Computed values

At the MACE-MPA-0 (machine-learned potential) level, strontium scandium gold oxide (Sr2ScAuO6) (Fm-3m, No. 225) (remark: without LO-TO splitting) shows a highest phonon wavenumber at q = 0 (without LO–TO splitting) of 700 cm^-1.
According to SevenNet-l3i5 (machine-learned potential), ZnInAlSeTe3 (P1, No. 1) (remark: without LO-TO splitting) has a highest phonon wavenumber at q = 0 (without LO–TO splitting) of 317 cm^-1.
At the r2SCAN level, ZrRu2Si (Fm-3m) (at 1.5 GPa) (remark: without LO-TO splitting) shows a highest phonon wavenumber at q = 0 (without LO–TO splitting) of 264 cm^-1.
At the PET-OMat-S (machine-learned potential) level, strontium selenide (Sr2Se3) (I41md, No. 109) (remark: without LO-TO splitting) shows a highest phonon wavenumber at q = 0 (without LO–TO splitting) of 232 cm^-1.